amorphous Ga-Zn oxide (Ga:Zn = 5:1), Ga atom (neighbours O at 1.82, 1.84, 1.87 and 1.93 Å; nearest metal Ga at 3.03 Å; 3.8 Å from the defect) at an O vacancy holding one H (charge 0; as H on metal; the missing O was bonded to 3 Ga; nearest metals Ga at 1.8 Å, Ga at 1.9 Å, Ga at 2.5 Å, Ga at 3.0 Å and Zn at 3.0 Å) by r²SCAN (remark: not checked against measurements; a learned potential made the glass; this method's Ga and In couplings were 30 to 70% too small in two measured radicals; the isotropic part lacks core polarization; this form is never the stable one in HSE06) → isotropic ⁶⁹Ga hyperfine coupling -30.3 MHz, principal ⁶⁹Ga hyperfine value (smallest in size) -27.4 MHz, principal ⁶⁹Ga hyperfine value (middle in size) -31.4 MHz, principal ⁶⁹Ga hyperfine value (largest in size) -32.2 MHz